Simulation summary

- HfZr3Se7S in C2: DFT-PBEsol (remark: doubtful: it includes the strain energy of another functional's geometry) E_mix (ref. HfZr3S8 and HfZr3Se8, both C222) -2.473 meV atom⁻¹